DFT results

crystal & case & theory & remark & result \\
\hline
gaseous Mo(dmamp)2(NtBu)2 & from the crystal with space group P-1, 2 formula units per primitive cell, hypothetical packing copied from the W analogue & rev-vdW-DF2 & - & molecular dipole moment 1.39 D; Mo-N bond length (avg.) 1.992 Å; Mo-O bond length (avg.) 1.958 Å \\
amorphous Ga-Zn-O with Ga:Zn = 5:1 & O atom (neighbours Ga at 1.82 Å (which has 4 O), Ga at 1.88 Å (3 O), Zn at 2.18 Å (5 O); 2.97 Å from the defect) at an O vacancy holding one H (charge 0; as H on metal; the missing O was bonded to 3 Ga; nearest metals Ga at 1.5 Å, Ga at 1.8 Å, Ga at 2.1 Å, Ga at 3.2 Å and Ga at 3.7 Å) & r2SCAN & not checked against measurements; a learned potential made the glass; this form is never the stable one in HSE06 & oxygen-17 isotropic hyperfine coupling (HFC) -62.2 MHz; principal value of A(¹⁷O) with the smallest magnitude -51.4 MHz; principal value of A(¹⁷O) with the second-largest magnitude -51.7 MHz; principal ¹⁷O hyperfine coupling constant of largest magnitude -83.7 MHz \\